Simulation summary

According to PBE0-D3(BJ)//ωB97X-D3(BJ), the gas-phase dissociative ionization e⁻ + BH(NEtMe) → B(NEtMe) + H⁺ + 2 e⁻ (remark: not checked against measurements) has a thermochemical threshold E$_{th}$(0 K) of 16.76 eV.
At the optB88-vdW//rev-vdW-DF2 level, the conversion of hexafluoroacetylacetonate and NH$_3$ to hexafluoroacetylacetone (enol) and NH$_2$ on iridium (211) (all species adsorbed) (Hhfac: hexafluoroacetylacetone (enol), hfac: hexafluoroacetylacetonate) (remark: not checked against measurements) shows a reaction energy with each species adsorbed separately of -0.18 eV.
At the ωB97M-V//PBE0-D3(BJ) level, the gas-phase reaction GaH2(tBu) → GaH3 + Me2C=CH2 (remark: this method missed its lab check) shows an enthalpy of activation, ΔH‡, at T = 298 K for one step of 136.9 kJ/mol, a one-step activation free energy at 298 K and 1 bar of 145 kJ/mol, a one-step activation free energy at 500 K and 1 bar of 149 kJ/mol and a one-step activation free energy at 700 K and 1 bar of 154 kJ/mol.
According to DD-RSH-CAM, a Cr dopant on a Zr site in ferroelectric orthorhombic zirconia (remark: less sure for a partly filled d or f shell; a charge may not be stable; this method missed its lab check) has a donor level (+/0) above E$_v$ of 1.61 eV, a donor ionization energy (+/0) of 4.86 eV, an acceptor ionization energy (0/−) of 1.63 eV and an acceptor level (0/−) below E$_c$ of 4.84 eV.
At the DFT-r2SCAN level, an In atom (with a share of the trapped electrons; neighbours O at 2.07, 2.09, 2.13 and 2.61 Å; nearest metal In at 2.75 Å; 3.02 Å from the defect) at interstitial H (charge -1; as a hydroxyl; nearest metals In at 2.6 Å, In at 2.7 Å, In at 3.0 Å, Zn at 3.0 Å and In at 3.2 Å) in amorphous 4:2:3 indium-gallium-zinc oxide (remark: a learned potential made the glass; metals trap two of the electrons, and in HSE06 such forms are almost never as stable as charge +1) shows a sphere-projected s population difference for the same atom (defective minus defect-free) of 0.10.
According to r²SCAN+rVV10, tris(acetylacetonato)ruthenium adsorbed on a full inhibitor layer of bis(dimethylamino)dimethylsilane (bound by SiMe2(NMe2)2 + H* → SiC4H12N* + C2H7N; 2.1 per nm²), less one molecule per cell, on amorphous SiO$_2$ surface bearing 4.1 OH groups per nm² (1.45 nm² cell) (remark: not checked against measurements; one patch of a glass that a learned potential made; the reference layer relaxed to a lower form; the slab has a lower form) has a molecular adsorption energy, E(surface + molecule) − E(surface) − E(molecule) of -1.21 eV.
At the DFT-r2SCAN level, interstitial H in amorphous Ga-Zn oxide (Ga:Zn = 2:1) (mean over samples) (remark: a learned potential made the glass; the activation energy is too high, to judge by measurements) shows a percolation threshold energy for long-range hopping above the most stable site, charge state +1 of 1.28 eV.
According to r²SCAN+rVV10+SOC, Hf-substitutional Cr in freestanding ML 1T-HfSe$_2$ (remark: a shallow level, mostly set by the cell's size; depends on the cell's size; such values missed their lab check) has an acceptor ionization energy (0/−) of 0.18 eV, an acceptor level (0/−) below E$_c$ of 0.60 eV and a defect level ε(0/-1) with respect to the vacuum level of -5.54 eV.